{"formula": "Co(0001) slab, initially bare, with H surface coverage of 6.3 atoms per square nanometre", "case": "0.63 nm² cell", "xc": "r2SCAN+rVV10", "remark": "from a provisional projection", "avg. ICOHP (Co–Co back bonds, intact), before modification, surface Co binding 1 added H [eV]": -1.26, "average back-bond ICOHP to Co after surface modification (unbroken bonds, surface Co with 1 added H) [eV]": -1.19}
{"formula": "initially bare CoSi2(111), ending in a Si-Co-Si trilayer, after adsorbing 3.6 I per nm²", "case": "1.10 nm² cell", "xc": "r2SCAN+rVV10", "remark": "from a provisional projection", "pre-modification mean ICOHP of the back bonds to Co that survive, at surface Si that becomes bonded to 1 added I [eV]": -2.43, "⟨ICOHP⟩ of intact Si–Co backbonds, after modification, surface Si with 1 added I [eV]": -2.29}